Computed values

| compound | space group | case | method | remark | result |
|---|---|---|---|---|---|
| SrMg2Pt | R3m | (11-20) surface, 11.5 Å film | r2SCAN+SOC | doubtful | average DOS within approximately ±0.2 eV of the Fermi level 0.472 states/eV per atom |
| Mn3C2 | R-3c, rhombohedral | - | MS0 | - | average DOS within approximately ±0.2 eV of the Fermi level 0.267 states/eV per atom; spin polarization near the Fermi level -26.93 %; largest on-site spin moment 2.429 μ_B |
| Ti2Ru4PtAl3 | R3m | (11-20) surface, 4.3 Å film | DFT (PBEsol) | - | average DOS within approximately ±0.2 eV of the Fermi level 0.840 states/eV per atom |
| VMo2 (001) surface | Cmcm, orthorhombic | 13.0 Å film | GAM | - | average DOS within approximately ±0.2 eV of the Fermi level 0.810 states/eV per atom |
| RuRh2Ga3 | P4/mmm, tetragonal | - | hybrid DFT (HSE06) | - | average DOS within approximately ±0.2 eV of the Fermi level 0.185 states/eV per atom |
| Y3Cu | P4/mmm | (110) surface, 7.3 Å film | DFT (r2SCAN) | - | average DOS within approximately ±0.2 eV of the Fermi level 1.631 states/eV per atom |
| Ti2Cr2C3N | R-3m | (11-20) surface, 7.3 Å film | hybrid DFT (HSE06) | - | average DOS within approximately ±0.2 eV of the Fermi level 0.282 states/eV per atom |
| CmAs | Fm-3m, cubic | - | hybrid DFT (HSE06) | - | average DOS within approximately ±0.2 eV of the Fermi level 0.079 states/eV per atom; spin polarization near the Fermi level 65.30 %; largest on-site spin moment 6.812 μ_B |
| VRu3 (10-10) surface | P63/mmc, hexagonal | 14.0 Å film | DFT (PBEsol) | - | average DOS within approximately ±0.2 eV of the Fermi level 1.274 states/eV per atom |
| ScNbCo2 | P4/mmm | (110) surface, 8.6 Å film | DFT (LDA) | - | average DOS within approximately ±0.2 eV of the Fermi level 0.939 states/eV per atom; largest on-site spin moment 0.000 μ_B |
| Ba2IrO4 | I4/mmm, tetragonal | - | DFT (PBEsol) | - | average DOS within approximately ±0.2 eV of the Fermi level 0.518 states/eV per atom |
| YPtNi (10-10) surface | P-62m, hexagonal | 17.6 Å film | DFT (PBEsol) | - | average DOS within approximately ±0.2 eV of the Fermi level 0.656 states/eV per atom |
| Sc4AsTe3 | I4/mmm, tetragonal | - | vdW-DF3-opt2 | - | average DOS within approximately ±0.2 eV of the Fermi level 0.550 states/eV per atom |
| TaNbGe4 (100) surface | C2/m, monoclinic | 8.5 Å film | DFT (r2SCAN) | - | average DOS within approximately ±0.2 eV of the Fermi level 0.407 states/eV per atom |
| AgCu5 | P4/mmm | (110) surface, 3.7 Å film | DFT (LDA) | - | average DOS within approximately ±0.2 eV of the Fermi level 0.318 states/eV per atom |
| Ba2Pt (11-20) surface | R-3m, rhombohedral | 6.8 Å film | TM | - | average DOS within approximately ±0.2 eV of the Fermi level 0.714 states/eV per atom |